Calculated properties

reaction ZrCl4* → ZrCl3* + Cl* on Si-terminated ZrSi2(021) (axes c < a < b) by RPBE//rev-vdW-DF2 (remark: the barrier may be too low, as DFT didn't follow the whole path; the top lies below the separated reactants or products) → activation barrier relative to the adsorbed reactant -0.02 eV, transition-state energy relative to the gas-phase reactant 0.00 eV
amorphous indium gallium zinc oxide with an atomic ratio of In:Ga:Zn = 1:2:1, O atom (bonded to 3 Ga; 3.32 Å from the defect) at an O vacancy holding two H (charge 0; as two H on metals; the missing O was bonded to 3 In; nearest metals In at 2.1 Å, In at 2.1 Å, In at 2.1 Å, Ga at 3.2 Å and Zn at 3.7 Å) by HSE06 on r2SCAN geometries (remark: such values missed their lab check; a learned potential made the glass) → ¹⁷O quadrupole coupling constant (C_Q) 6.48 MHz
gaseous TiCl4(SMe2)⁻, doublet, anion of: tetrachloro(dimethyl sulfide)titanium by ωB97X-D3(BJ) → θ_max(Cl–Ti–S) 174 °
single F-for-O substitution in amorphous-phase InGaZnO4, on a threefold-coordinated O site with Ga (1.85, 1.86 Å) and Zn (2.11 Å) neighbors in the pristine host by DFT-r2SCAN (remark: a learned potential made the glass; not checked against measurements; one site in one model) → reaction energy ΔE for V_O (charge 0) + ½F2 → filled site (charge +1) with E_F at the conduction band minimum (negative if favourable) -4.74 eV, reaction energy ΔE for V_O (charge +2) + ½F2 → filled site (charge +1) with E_F at the conduction band minimum (negative if favourable) -4.54 eV
(100) LiF surface, reaction Li(py)* + F* → Li vacancy + LiF(py)(g) (py = pyridine) at a top Li atom (originally bonded to 5 F), 1.18 nm² surface cell by rev-vdW-DF2//r2SCAN+rVV10 (remark: not checked against measurements) → E_des(etch product) 3.30 eV
amorphous HfO2 with 6.7 OH per nm², reaction O-H* + HfCp2Me2 → O-Hf(C5H5)Me2* + CpH (HfCp2Me2 = bis(cyclopentadienyl)dimethylhafnium) at a full inhibitor layer of (dimethylamino)trimethylsilane (bound by SiMe3(NMe2) + H* → SiC3H9* + C2H7N; 2.5 per nm²), less one molecule per cell,, 1.19 nm² cell, gas at 10 Pa by transition-state theory on ωB97M-V//r2SCAN+rVV10 (remark: not checked against measurements; from a constrained structure, not a true saddle; one patch of a glass that a learned potential made; with estimated vibrations) → log10 of the net rate per site in s⁻¹ at 150 °C, ignoring competing reactions -19.0, log10 of the net rate per site in s⁻¹ at 250 °C, ignoring competing reactions -15.7, log10 of the net rate per site in s⁻¹ at 350 °C, ignoring competing reactions -13.6
Mg in place of one Ni atom 0.2 Å below the Al/Ni-terminated NiAl(110) surface, Mg relaxes off the site by r2SCAN+rVV10 on rescaled rev-vdW-DF2 geometries (remark: the same calculation in rev-vdW-DF2 missed its lab check on pure metals) → Mg_Ni defect formation energy (μ_Mg from solid Mg, μ_Ni from ferromagnetic bulk Ni) 0.36 eV, segregation energy E_seg with respect to the same type of site at a depth of 4.2 Å (negative if this site is favoured) -1.83 eV
amorphous indium gallium zinc oxide with an atomic ratio of In:Ga:Zn = 5:1:3, O atom (bonded to 2 In, 1 Ga and 1 Zn; 2.74 Å from the defect) at interstitial H (charge -1; as H on metal; nearest metals Zn at 1.7 Å, In at 1.8 Å, Zn at 2.6 Å, Zn at 3.1 Å and Ga at 3.2 Å) by HSE06 on r2SCAN geometries (remark: such values missed their lab check; a learned potential made the glass; usually not the lowest form at this charge) → ¹⁷O quadrupole coupling constant (C_Q) -4.00 MHz
an isolated pair of neutral Si and Ta atoms, lowest electronic state found, spin-unrestricted by scalar-relativistic MP2 (remark: unlike r2SCAN's) → net number of unpaired spins at a separation of 1.6 Å 1, net number of unpaired spins at a separation of 2.2 Å 1
amorphous SiO2 with 4.1 OH per nm², S atom (in a molecule with no bond to the surface; bonded to H and C; accepting an H bond from O, donating an H bond to O) of intact adsorbed PhSH, coverage 0.69 per nm² by r2SCAN ΔSCF on r2SCAN+rVV10 geometries (remark: not checked against measurements; one small patch, and a learned potential made the glass; the surface is metastable, as it has a lower form) → core-level S 2p3/2 binding-energy shift (relative to S bonded to H and C in gaseous PhSH) -0.32 eV, initial-state part of the S 2p3/2 shift (relative to S bonded to H and C in gaseous PhSH) 0.45 eV, final-state (screening) part of the S 2p3/2 shift (relative to S bonded to H and C in gaseous PhSH) -0.77 eV
dissociative electron attachment to gas-phase CCl3I yielding Cl⁻ and CCl2I by ωB97M-V//ωB97X-D3(BJ) (remark: not checked against measurements) → E_th (thermochemical, 0 K) -0.69 eV
the fourth intermediate in the aqueous cleavage of the Si-N bond of Si(NH2)F2-N(SiH3)2 (a cluster model of silicon nitride) by HF2⁻, 3 further explicit waters, etchant at 1 mol/L, associative path; at this point: adduct by ωB97M-V/SMD//B3LYP-D4 → Si-N Wiberg bond order (bond to the leaving group) 0.60, IAO-derived charge of the silicon center 1.88 e, q_IAO(leaving N) -1.33 e, Si-O WBO (newly formed bond) 0.53
gas-phase reaction TaCl3(OH)2 → TaCl2(OH)2 + Cl by ωB97M(2)//PBE0-D3(BJ) → DH_298 (bond dissociation enthalpy) 393.7 kJ/mol
TiSi2 (Fddd), free-standing 1.7 nm thick (001) film, with a the shortest axis and c the longest, 8 atomic layers, with 5.1 F atoms/nm² adsorbed in an ordered layer on the top face by RPBE on rescaled r2SCAN geometries (remark: not checked against measurements) → fluorine adsorption energy ΔE_ads per adatom (referenced to ½ F2, negative if favorable, without zero-point correction) -4.28 eV
bare TiN(100), reaction MoOF4 → MoF4* + O*, 1.16 nm² cell by rev-vdW-DF2//r2SCAN+rVV10 (remark: r2SCAN+rVV10 missed its lab check on barriers) → reaction barrier from the adsorbed state 2.02 eV, ΔE_TS (vs. separated reactants) -2.14 eV
gas-phase reaction GaH2(NMe2) → GaH(NMe2) + H by a collision-limit estimate on r2SCAN-D4//PBE0-D3(BJ) (remark: not checked against measurements) → log10(k∞,max/s⁻¹) at 200 °C -19.6, log10(k∞,max/s⁻¹) at 300 °C -13.2, log10(k∞,max/s⁻¹) at 400 °C -8.7
Ta5N6 (P63/mcm, No. 193), point defect Al_{Ta}, lowest-energy inequivalent site by optB86b-vdW on r2SCAN geometries (remark: not checked against measurements) → heat of solution of aluminum (references: bulk Al and bulk Ta) -0.57 eV
the gas-phase dissociative electron attachment e⁻ + SnMe2(iPr) → SnMe2⁻ + iPr by ωB97M-V//ωB97X-D3(BJ) (remark: not checked against measurements) → E_th (thermochemical, 0 K) 0.62 eV
gas-phase reaction e + Ru(PH3) → Ru⁺ + PH3 + 2e by B2GP-PLYP-D3(BJ)//ωB97X-D3(BJ) (remark: not checked against measurements; a species has a lower, rearranged form; an atom's spin-orbit lowering may be too small) → E_th (thermochemical, 0 K) 8.40 eV
monoclinic As2Se3 (P21/c), interstitial Ti by r2SCAN+rVV10 with HSE06 band edges (remark: a lower state may be missing) → lowest thermodynamically stable charge state -2 e
gas-phase reaction InMe2(NEt2) → InMe2 + NEt2 by CCSD(T)//PBE0-D3(BJ) (remark: not checked against measurements) → DH_298 (bond dissociation enthalpy) 269.4 kJ/mol
NaHg2 (P6/mmm), r2SCAN structure by r2SCAN + Boltzmann transport with a constant relaxation time (remark: this method missed its lab check on Hall coefficients for a constant mean free path; the lattice has imaginary phonons at 295 K in one or more functionals; a component's sign depends on the scattering that is assumed) → low-field Hall coefficient R_0 for H ∥ a at T = 295 K -0.711 ×10⁻¹⁰ m³/C, initial slope dρ_H/dB of the ordinary Hall resistivity at 295 K for B ∥ c (negative if electron-like) 0.026 ×10⁻¹⁰ m³/C, orientation-averaged normal Hall coefficient at 295 K (low field, negative for n-type conduction) -0.465 ×10⁻¹⁰ m³/C
pristine Ru(0001), reaction TiCl4 → TiCl3* + Cl* at a full inhibitor layer of aniline (bound by aniline → C6H6N* + ½ H2; 1.9 per nm²), less one molecule per cell,, 1.57 nm² supercell by rev-vdW-DF2//r2SCAN+rVV10 (remark: not checked against measurements; other bonds change too) → reaction energy with the products still adsorbed, referenced to the separated reactants -3.11 eV
electron-induced heterolytic cleavage TiCl3Br → TiCl2Br⁺ + Cl⁻ in the gas phase by CCSD(T)//ωB97X-D3(BJ) (remark: not checked against measurements; some of this molecule's thresholds have a large triples correction) → E_th (thermochemical, 0 K) 9.19 eV
the gas-phase dissociative ionization e⁻ + BaBr → Ba + Br⁺ + 2 e⁻ by r2SCAN-D4//ωB97X-D3(BJ) (remark: not checked against measurements) → E_th (thermochemical, 0 K) 16.27 eV
ZrO2 with the monoclinic P21/c structure, Sr acceptors on 3.12% of the cation sublattice, O-site vacancies (1.56%) providing charge compensation, polar-phase (001) in-plane lattice, ε_∥ = +2%, this phase in its lowest-energy epitaxial orientation, single quasirandom Zr31SrO63 supercell by HSE06 on r2SCAN+rVV10 geometries (remark: not checked against measurements) → ΔE_HOMO relative to the polar Pca2_1 film, aligned at the anions 0.04 eV, E_CBM − E_CBM(polar Pca21 film), aligned at the anions 0.27 eV
CH2C adsorbed on the Ni/Si-terminated NiSi(111) surface by r2SCAN+rVV10//rev-vdW-DF2 (remark: the same calculation in rev-vdW-DF2 missed its lab check) → formation energy referenced to gas-phase CH4 and H2 1.94 eV
interstitial H near the interface of orthorhombic Hf0.5Zr0.5O2(100) on amorphous SiO2, 2.8 Å into the amorphous SiO2 from interface 2, bonded to 1 O at charge +1, bonded to 1 Si + 1 Zr at charge -1, Fermi level at the VBM of orthorhombic Hf0.5Zr0.5O2, against H2 molecules by DFT-HSE06 (remark: one site in one model; not checked against measurements) → formation energy, charge state 0 2.27 eV
polar orthorhombic (Pca21) HfO2 with Y on 12.5% of the cation sites and F on 6.25% of the anion sites, stress-free, one quasi-random Hf28Y4O60F4 cell, single domain, axis 1 the long one and 3 along the polarization as counted from fluorite by DFT (LDA) (remark: not checked against measurements) → stiffness tensor element c44 87 GPa, stiffness tensor element c55 92 GPa, stiffness tensor element c66 126 GPa
Si(111):H with a single H on every topmost Si atom, surface Si atom (bonded to 3 Si, and to O of the adsorbate; 0.7 Å below the adsorbate-free surface's top heavy atom; one of 2 alike) beside reacted RuO4 (split into Ru (on Si), 2 × OH (with H from the slab, on Si) and 2 × O (on Si)), surface coverage 0.87 nm⁻² by r2SCAN on r2SCAN+rVV10 geometries (remark: other products may be lower) → ground-state Bader charge of Si 0.56 e, Q_Bader of Si (final state, incl. core-hole charge) -0.44 e
the gas-phase dissociative ionization e⁻ + CH2Ph → C7H6 (SMILES [CH]c1ccccc1) + H⁺ + 2 e⁻, parent molecule: benzyl radical by B2GP-PLYP-D3(BJ)//ωB97X-D3(BJ) (remark: not checked against measurements; spin-contaminated; a ground state's spin is unsure) → E_th (thermochemical, 0 K) 18.24 eV
the reaction TiCl4(g) + 3/2 [AlCl3]2(g) + 13/2 H2(g) → Al3Ti(s) + 13 HCl(g) by RPBE//rev-vdW-DF2 (remark: this method missed its lab check, putting depositions too far uphill) → electronic energy change of the reaction, ΔE 13.15 eV, reaction free energy ΔG(T = 200 °C, p_i = 1 bar for each gas) 10.32 eV, reaction free energy ΔG(T = 300 °C, p_i = 1 bar for each gas) 9.74 eV, reaction free energy ΔG(T = 400 °C, p_i = 1 bar for each gas) 9.16 eV